Computed values

We ran r²SCAN on Ca3CuGa3Ge2 (P-62m, no. 189) and found that its per-atom electron population of the occupied Ge(4s) states is 1.5, its band center ε_4s − EF of occupied Ge states is -8.30 eV, its per-atom electron population of the occupied Ge(4p) states is 3.5 and its band center ε_4p − EF of occupied Ge states is -2.19 eV.
When BFe2O4 warwickite (P2_1/c, no. 14) is calculated with r2SCAN+U, the per-atom electron population of the occupied Fe(3d) states is 5.9, the normalized first moment of the occupied Fe 3d projected density of states about the VBM is -5.28 eV, the per-atom electron population of the occupied B(2p) states is 1.0, the normalized first moment of the occupied B 2p projected density of states about the VBM is -6.59 eV, the per-atom electron population of the occupied O(2p) states is 5.1 and the normalized first moment of the occupied O 2p projected density of states about the VBM is -4.87 eV.